First-principles data

Task: estimate the rVV10 result for trigonal VSn2Pt2Se10 (space group P-3m1).
Answer: density of states within about 0.4 eV of the Fermi energy 0.361 states/eV per atom, spin polarization near the Fermi level 47.61 % and maximum site-projected spin moment 1.521 μB

Q: What does DFT (PBEsol) give for a substitutional Au impurity at the Ir site (Au(Ir)) (site 2 of 4) in tetragonal Nb2Ir9Rh (space group P4/mmm) (11.1% Au doping)?
A: The density of states within about 0.4 eV of the Fermi energy is 0.843 states/eV per atom.

Task: estimate the r2SCAN+SOC result for cubic La7Zr (space group Fm-3m).
Answer: density of states within about 0.4 eV of the Fermi energy 1.477 states/eV per atom

Task: estimate the DFT (PBEsol) result for a substitutional N impurity at the C site (N(C)) (site 1 of 2) in monoclinic Zr5C4O (space group C2/m) (sublattice concentration 1/12).
Answer: density of states within about 0.4 eV of the Fermi energy 0.298 states/eV per atom

Q: What does DFT (PBEsol) give for neutral interstitial N (N(i)) in orthorhombic Mg4La2PdAu (space group Amm2) (32-atom supercell)?
A: The density of states within about 0.4 eV of the Fermi energy is 0.598 states/eV per atom.

Task: estimate the optB88-vdW result for tetragonal Mg4AuCu (space group I422).
Answer: density of states within about 0.4 eV of the Fermi energy 0.354 states/eV per atom

Q: What does rVV10 give for a neutral Se vacancy defect (Vac(Se)) (site 8 of 8) in trigonal ordered PtSe1.6Te0.4 (space group P3m1) (45-atom supercell)?
A: The density of states within about 0.4 eV of the Fermi energy is 0.360 states/eV per atom.

Task: estimate the HSE06 hybrid DFT result for Ti2PbN (space group R-3m).
Answer: density of states within about 0.4 eV of the Fermi energy 0.446 states/eV per atom